DFT results

Ti3FeN [Cmcm, #63], (110) surface, 5.7-Å-thick slab by optPBE-vdW (remark: doubtful: it includes the strain energy of another functional's geometry) → surface energy γ 2.32 J/m²
Y2ZnSn [P2_1/m, #11], (010) surface, 8.4-Å-thick slab by GGA-PBEsol → surface energy γ 1.20 J/m²
Ce2Pd2Pb [P4/mbm, #127], (100) surface, 11.7-Å-thick slab by HSE06 hybrid DFT (remark: doubtful: it includes the strain energy of another functional's geometry) → surface energy γ 1.24 J/m²
YNbSi [I4/mmm, #139], (100) surface, 7.9-Å-thick slab by HISS (remark: doubtful: it includes the strain energy of another functional's geometry) → surface energy γ 2.00 J/m²
TiRu2Ge [Fm-3m], (110) surface, 6.4 Å film by GGA-PBEsol → surface energy γ 2.50 J/m²
Zr4CoAg [P4/mmm, #123], (110) surface, 6.8-Å-thick slab by r2SCAN meta-GGA (remark: doubtful: it includes the strain energy of another functional's geometry) → surface energy γ 1.80 J/m²
Co2PtNi2 [R-3m, #166], (10-11) surface, 8.9-Å-thick slab by r²SCAN+rVV10 (remark: doubtful: it includes the strain energy of another functional's geometry) → surface energy γ 2.42 J/m²
HfAuIn [I4/mmm, #139], (110) surface, 9.5-Å-thick slab by r²SCAN+SOC (remark: doubtful: it includes the strain energy of another functional's geometry) → surface energy γ 1.19 J/m²
Zr6CuAs2 [P-62m, #189], (10-10) surface, 6.4-Å-thick slab by r2SCAN meta-GGA → surface energy γ 1.77 J/m²
Sc3CoCu2 [Cmmm], (010) surface, 6.7 Å film by SevenNet-0 (machine-learned potential) → surface energy γ 1.08 J/m²
MgCdZnTe3 [Imm2, #44], (010) surface, 8.9-Å-thick slab by PET-OMat-S (machine-learned potential) → surface energy γ 0.23 J/m²
ZrCoBC [P4/nmm, #129], (100) surface, 5.0-Å-thick slab by GGA-PBEsol → surface energy γ 3.20 J/m²